PdCd (P4/mmm) was studied in LAK (remark: not checked against measurements), where its G/A (ballistic) across (001) equals 0.807 ×10¹⁵ S/m², its G/A (ballistic) across (100) equals 0.619 ×10¹⁵ S/m², its G/A (ballistic) across (110) equals 0.530 ×10¹⁵ S/m², its G/A (ballistic) across (101) equals 0.646 ×10¹⁵ S/m², its G/A (ballistic) across (111) equals 0.624 ×10¹⁵ S/m² and its ⟨G/A⟩ in the ballistic limit, averaged over all plane normals equals 0.643 ×10¹⁵ S/m².
TlS (R-3m) (r2SCAN structure) was studied in r2SCAN with spin–orbit coupling (remark: without dispersion, so weakly bound layers or chains may lie too far apart; its Fermi surface is small, so slight doping could change this greatly; it has a gap, or nearly one, in some functional, so may be no metal), where its G/A (ballistic) across (0001) equals 0.0406 ×10¹⁵ S/m², its G/A (ballistic) across (10-10) equals 0.0181 ×10¹⁵ S/m², its G/A (ballistic) across (11-20) equals 0.0178 ×10¹⁵ S/m² and its G/A (ballistic) across (10-11) equals 0.0187 ×10¹⁵ S/m².
strontium nickel arsenide (SrNi2As2) (I4/mmm, no. 139) (r2SCAN-relaxed structure) was studied in LAK, where its G/A (ballistic) across (001) equals 0.413 ×10¹⁵ S/m², its G/A (ballistic) across (100) equals 0.716 ×10¹⁵ S/m², its G/A (ballistic) across (110) equals 0.701 ×10¹⁵ S/m², its G/A (ballistic) across (101) equals 0.690 ×10¹⁵ S/m² and its G/A (ballistic) across (111) equals 0.689 ×10¹⁵ S/m².
intermetallic Y2Al (Pnma, no. 62) (structure optimized with r2SCAN, axes chosen so that c > a > b) was studied in PBEsol, where its G/A (ballistic) across (001) equals 0.334 ×10¹⁵ S/m², its G/A (ballistic) across (100) equals 0.314 ×10¹⁵ S/m², its G/A (ballistic) across (010) equals 0.260 ×10¹⁵ S/m², its G/A (ballistic) across (110) equals 0.286 ×10¹⁵ S/m², its G/A (ballistic) across (101) equals 0.304 ×10¹⁵ S/m² and its G/A (ballistic) across (011) equals 0.290 ×10¹⁵ S/m².
intermetallic ZrPtAl (P-62m, no. 189) (r2SCAN-relaxed structure) was studied in HSE06, where its G/A (ballistic) across (0001) equals 0.640 ×10¹⁵ S/m², its G/A (ballistic) across (10-10) equals 0.272 ×10¹⁵ S/m², its G/A (ballistic) across (11-20) equals 0.264 ×10¹⁵ S/m² and its G/A (ballistic) across (10-11) equals 0.566 ×10¹⁵ S/m².
Within PBEsol, B2 IrGa (r2SCAN-relaxed structure) is found to have a G/A (ballistic) across (001) of 0.445 ×10¹⁵ S/m², a G/A (ballistic) across (110) of 0.419 ×10¹⁵ S/m² and a G/A (ballistic) across (111) of 0.422 ×10¹⁵ S/m².
intermetallic YCoAl2 (Cmcm, no. 63) (relaxed using the r2SCAN functional, a the shortest axis and b the longest) was studied in r2SCAN, where its G/A (ballistic) across (001) equals 0.554 ×10¹⁵ S/m², its G/A (ballistic) across (100) equals 0.636 ×10¹⁵ S/m², its G/A (ballistic) across (010) equals 0.395 ×10¹⁵ S/m², its G/A (ballistic) across (110) equals 0.617 ×10¹⁵ S/m², its G/A (ballistic) across (101) equals 0.627 ×10¹⁵ S/m² and its G/A (ballistic) across (011) equals 0.533 ×10¹⁵ S/m².
Within LAK, ZrSi2-type hafnium disilicide (r2SCAN cell and atomic positions, with b > a > c) is found to have a G/A (ballistic) across (111) of 0.387 ×10¹⁵ S/m².
Within r2SCAN with spin–orbit coupling, D022 Al3Hf (I4/mmm) (D022 structure) (remark: not checked against measurements) is found to have a G/A (ballistic) across (001) of 0.468 ×10¹⁵ S/m², a G/A (ballistic) across (100) of 0.514 ×10¹⁵ S/m², a G/A (ballistic) across (110) of 0.460 ×10¹⁵ S/m², a G/A (ballistic) across (101) of 0.508 ×10¹⁵ S/m², a G/A (ballistic) across (111) of 0.467 ×10¹⁵ S/m² and a ⟨G/A⟩ in the ballistic limit, averaged over all plane normals of 0.488 ×10¹⁵ S/m².
Within RPBE, intermetallic ZrAu3 (Pmmn, no. 59) (a < b setting) (remark: not checked against measurements) is found to have a G/A (ballistic) across (111) of 0.507 ×10¹⁵ S/m² and a ⟨G/A⟩ in the ballistic limit, averaged over all plane normals of 0.528 ×10¹⁵ S/m².
Within LAK, intermetallic ZrBe2 (P6/mmm, no. 191) (remark: not checked against measurements; the lattice has imaginary phonons at 295 K in one or more functionals) is found to have a G/A (ballistic) across (0001) of 0.927 ×10¹⁵ S/m², a G/A (ballistic) across (10-10) of 0.666 ×10¹⁵ S/m², a G/A (ballistic) across (11-20) of 0.681 ×10¹⁵ S/m², a G/A (ballistic) across (10-11) of 0.842 ×10¹⁵ S/m² and a ⟨G/A⟩ in the ballistic limit, averaged over all plane normals of 0.781 ×10¹⁵ S/m².
Within r2SCAN, intermetallic Ba2Cd3Bi4 (Cmce, no. 64) (relaxed using the r2SCAN functional, a the shortest axis and b the longest) (remark: without dispersion, so weakly bound layers or chains may lie too far apart) is found to have a G/A (ballistic) across (111) of 0.243 ×10¹⁵ S/m².
Within r2SCAN with spin–orbit coupling, half-Heusler MgNiBi (r2SCAN-relaxed structure) is found to have a G/A (ballistic) across (001) of 0.561 ×10¹⁵ S/m², a G/A (ballistic) across (110) of 0.582 ×10¹⁵ S/m² and a G/A (ballistic) across (111) of 0.617 ×10¹⁵ S/m².
zirconium tin sulfide (Zr5Sn3S) (P63/mcm, no. 193) (r2SCAN-relaxed structure) was studied in r2SCAN, where its G/A (ballistic) across (0001) equals 0.330 ×10¹⁵ S/m², its G/A (ballistic) across (10-10) equals 0.187 ×10¹⁵ S/m², its G/A (ballistic) across (11-20) equals 0.193 ×10¹⁵ S/m² and its G/A (ballistic) across (10-11) equals 0.293 ×10¹⁵ S/m².
intermetallic Pd5Al3 (Pbam, no. 55) (r2SCAN cell and atomic positions, with b > a > c) was studied in PBEsol, where its G/A (ballistic) across (001) equals 0.465 ×10¹⁵ S/m², its G/A (ballistic) across (100) equals 0.399 ×10¹⁵ S/m², its G/A (ballistic) across (010) equals 0.420 ×10¹⁵ S/m², its G/A (ballistic) across (110) equals 0.402 ×10¹⁵ S/m², its G/A (ballistic) across (101) equals 0.432 ×10¹⁵ S/m² and its G/A (ballistic) across (011) equals 0.467 ×10¹⁵ S/m².
beta′-MgAg (r2SCAN-relaxed structure) was studied in PBEsol, where its G/A (ballistic) across (001) equals 0.798 ×10¹⁵ S/m², its G/A (ballistic) across (110) equals 0.805 ×10¹⁵ S/m² and its G/A (ballistic) across (111) equals 0.855 ×10¹⁵ S/m².